[DFT (r2SCAN)] CuBF₆ (C2/m), start: r²SCAN: Eg (r2SCAN starting point of G0W0) = 1.22 eV
[DFT (r2SCAN)] NiTeO₃ (Pnma), start: r²SCAN: Eg (r2SCAN starting point of G0W0) = 2.17 eV